DFT results

We ran r2SCAN+D3(BJ) on the (11-20) facet of silver subfluoride (Ag2F) (space group P-3m1, #164) (slab thickness = 7.4 Å) (remark: doubtful: it includes the strain energy of another functional's geometry) and found that its surface energy γ is 1.04 J/m². We ran DFT-r2SCAN on ordered W0.5Mo0.5N (100) (space group Imm2, #44) (slab thickness = 5.7 Å) (remark: doubtful: it includes the strain energy of another functional's geometry) and found that its surface energy γ is 1.95 J/m². When NbMo2 (100) (space group Fmmm, #69) (slab thickness = 6.3 Å) is calculated with DFT-PBEsol, the surface energy γ is 3.55 J/m². We ran DFT-r2SCAN on cadmium dichloride (001) (space group Pnnm, #58) (slab thickness = 9.7 Å) and found that its surface energy γ is 0.39 J/m². When ordered TiGe0.5Si1.5 (100) (space group C2, #5) (slab thickness = 4.2 Å) is calculated with DFT (LDA) (remark: doubtful: it includes the strain energy of another functional's geometry), the surface energy γ is 1.80 J/m². We ran DFT-PBEsol on the (100) surface of HfSiSe (space group P4/nmm) (9.0 Å film) and found that its surface energy γ is 1.78 J/m². We ran rev-vdW-DF2 on rock-salt strontium monoselenide (110) (space group Fm-3m, #225) (slab thickness = 13.2 Å) (remark: doubtful: it includes the strain energy of another functional's geometry) and found that its surface energy γ is 0.87 J/m². We ran SevenNet-0+D3(BJ) (machine-learned potential) on β-trisilicon tetranitride (0001) (space group P63/m, #176) (slab thickness = 5.8 Å) and found that its surface energy γ is 3.02 J/m². As measured, Si3N4 (phase not stated) has a mean surface energy of 1.8 J/m² (powder, clean, not oxidised). When MnP-type zirconium monotelluride (001) (space group Pnma, #62) (slab thickness = 3.5 Å) is calculated with PET-OMAD-S (machine-learned potential), the surface energy γ is 1.11 J/m². When magnesium telluride (10-10) (space group P6422, #181) (slab thickness = 14.2 Å) is calculated with DFT-PBE, the surface energy γ is 0.32 J/m². When the (100) surface of CaPd2Ge2 (space group I4/mmm) (8.5 Å film) is calculated with PET-OMAD-S (machine-learned potential), the surface energy γ is 1.01 J/m². We ran DFT-PBEsol on beta-sodium aluminum dioxide (010) (slab thickness = 7.1 Å) (remark: doubtful: it includes the strain energy of another functional's geometry) and found that its surface energy γ is 1.45 J/m². We ran DFT-PBEsol on the (111) surface of L12 TiZn3 (space group Pm-3m) (8.9 Å film) and found that its surface energy γ is 1.62 J/m². When ordered Cd0.2Zn0.8Se (11-20) (space group R3m, #160) (slab thickness = 4.1 Å) is calculated with DFT-PBE, the surface energy γ is 0.21 J/m². When TaWN2 (11-20) (space group P3m1, #156) (slab thickness = 9.1 Å) is calculated with DFT-PBEsol (remark: doubtful: the cells may differ in a second way, such as a distortion that only some of them made, so their differences needn't come from the stated change), the surface energy γ is 1.35 J/m². When the (001) facet of karrooite (magnesium dititanate) (slab thickness = 15.2 Å) is calculated with RPBE (remark: doubtful: it includes the strain energy of another functional's geometry), the surface energy γ is 0.92 J/m². When the (110) facet of vacancy-ordered double perovskite cesium hexabromoplatinate(IV) (slab thickness = 11.3 Å) is calculated with DFT-PBEsol, the surface energy γ is 0.11 J/m². When Zn3SeTe2 (11-20) (space group P3m1, #156) (slab thickness = 6.3 Å) is calculated with DFT-PBEsol, the surface energy γ is 0.35 J/m². We ran DFT-PBE on the (100) surface of Pd2GeSi (space group Pmn21) (5.2 Å film) (remark: doubtful: it includes the strain energy of another functional's geometry) and found that its surface energy γ is 1.21 J/m². We ran DFT (LDA) on the (111) surface of AuCu3-type YIn3 (space group Pm-3m) (10.5 Å film) (remark: doubtful: it includes the strain energy of another functional's geometry) and found that its surface energy γ is 0.94 J/m². When the (100) surface of HfSiO4 (space group Pmn21) (7.5 Å film) is calculated with DFT-PBEsol (remark: doubtful), the surface energy γ is 1.20 J/m². We ran DFT-PBEsol on the (100) surface of Cs2CuNbSe4 (space group Fddd) (4.3 Å film) and found that its surface energy γ is 0.87 J/m². When dirubidium trisulfide (100) (space group Cmc21, #36) (slab thickness = 11.0 Å) is calculated with DFT-PBEsol, the surface energy γ is 0.24 J/m². We ran CHGNet 0.3.0 (machine-learned potential) on CeFeSi (100) (space group P4/nmm, #129) (slab thickness = 10.0 Å) and found that its surface energy γ is 0.86 J/m². We ran DFT-PBEsol on ordered Ta0.5Nb0.5N (010) (space group Imm2, #44) (slab thickness = 8.6 Å) (remark: doubtful: it includes the strain energy of another functional's geometry) and found that its surface energy γ is 3.55 J/m². We ran MACE-MPA-0 (machine-learned potential) on the (010) surface of BiSeCl (space group Pnma) (4.2 Å film) and found that its surface energy γ is 0.23 J/m². When Si2CGe (11-20) (space group P3m1, #156) (slab thickness = 6.9 Å) is calculated with DFT-PBE, the surface energy γ is 0.28 J/m². We ran DFT-PBE on iron monoaluminide (110) (space group Pm-3m, #221) (slab thickness = 10.1 Å) (remark: doubtful: it includes the strain energy of another functional's geometry) and found that its surface energy γ is 1.92 J/m². We ran SevenNet-0 (machine-learned potential) on ordered ZnS0.6Se0.4 (11-20) (space group R3m, #160) (slab thickness = 7.7 Å) and found that its surface energy γ is 0.37 J/m². We ran PET-OMAD-S (machine-learned potential) on ordered In0.2Ga0.2Al0.6As (100) (space group Imm2, #44) (slab thickness = 6.1 Å) and found that its surface energy γ is 0.72 J/m². When zinc-blende gallium monoarsenide (110) (space group F-43m, #216) (slab thickness = 10.2 Å) is calculated with PET-OMAD-S (machine-learned potential), the surface energy γ is 0.65 J/m². Measurements on it find a surface energy of 0.86 J/m² (zinc-blende, (110) face). When Au3Mg2 (0001) (space group P-3m1, #164) (slab thickness = 5.6 Å) is calculated with LDA (VWN) (remark: doubtful: it includes the strain energy of another functional's geometry), the surface energy γ is 0.80 J/m².